Computed values

monoclinic Sr3Tl2I8 in C2/m by r2SCAN+rVV10 -> mean Tl Bader volume 34.7 Å^3, mean Sr Bader volume 20.4 Å^3, mean I Bader volume 56.2 Å^3
orthorhombic potassium superoxide (KO2) in Immm by r²SCAN -> formation energy -0.95 eV per atom; vs observed: KO2 (I4/mmm): formation enthalpy = -0.9843 eV/atom (298.15 K)
triclinic CoLi4O4 in P-1 by r2SCAN+U -> n(Co 3d) per atom summed over filled states 6.7, centre of gravity of the occupied Co 3d states with respect to the top of the valence band -5.11 eV, n(O 2p) per atom summed over filled states 5.2, centre of gravity of the occupied O 2p states with respect to the top of the valence band -2.03 eV
cubic IrGaBa2O6 in Fm-3m by r²SCAN -> saturation magnetisation μ_0M_s 0.18 T, spin polarisation P(E_F) -100 %
monoclinic Zr4Sc2C3S3 in C2/c by r²SCAN -> density of states at the Fermi level 0.37 per eV per atom
Tl3As2F9 in P-3m1 by r2SCAN + SOC -> spin splitting of the valence band 0.00 meV, linear-in-k valence-band spin-splitting parameter 0.00 eV Å, SOC-induced conduction-band spin splitting 0.00 meV, conduction band spin splitting parameter α_c 0.00 eV Å
NiAl3 in Pnma by r²SCAN -> mean Ni Bader volume 29.8 Å^3, mean Al Bader volume 9.2 Å^3
Sc3AlN in Pm-3m by r²SCAN -> ε_1 at 633 nm 12, dielectric loss factor ε″ at 633 nm wavelength 26